TM gives a (010) film of HfAuN (about 10 Å thick (on the ordered crystal's own axes), with Cu for the outermost Au) (remark: doubtful) an electronic density of states near the Fermi level (within about 0.2 eV) of 0.331 states/eV per atom.